formula; system; functional; remark; E_IS − E(DB⁰) − E(HF, gas) [eV]; TS energy referenced to the separated reactants, neutral dangling bond and gas-phase HF [eV]; energy of the final state with respect to the neutral dangling bond plus free HF [eV]; ΔE(∞), reactants and products each at infinite separation [eV]
Ge dangling bond back-bonded to three Ge atoms near the SiO2/Ge(001) interface; 0.7 Å into the Ge from interface 1, total charge 0, reaction: Ge• + HF → Ge-F + H; HISS; "one path at one site in one model; the released atom ends up bonded, not free; an end point may not be fully relaxed; not checked against measurements"; -0.12; 1.88; 0.52; 1.31